Computed values

| Formula | Case | Theory | Shortest Nb–Se bond length, q = -1 [Å] | Distance of the Nb atom from the lattice site, charge -1 [Å] |
|---|---|---|---|---|
| orthorhombic GeSe | niobium substitutional on germanium (Nb_Ge) | hybrid DFT (HSE06) | 2.61 | 0.84 |